Calculated properties

We ran PBEsol ΔSCF on r2SCAN+rVV10 geometries on a surface Zn atom (bonded to 3 O, and to S of the adsorbate; 1.4 Å below the adsorbate-free surface's top heavy atom) beside reacted EtSH (split into C2H5S (on Zn) and H2O (with OH from the slab, with no bond to the surface)) on hydroxylated wurtzite ZnO(10-10) bearing terminal OH, bridging OH and H2O at 3.0, 3.0 and 3.0 per nm² respectively (areal coverage of 0.75 per square nanometer) (remark: its lab check passed, but had no case like this; its calibration, in a metal, may not carry over; other products may be lower) and found that its Zn 2p3/2 BE (vs. E_vac of the adsorbate-free surface, one-point calibration to experiment) is 1025.64 eV.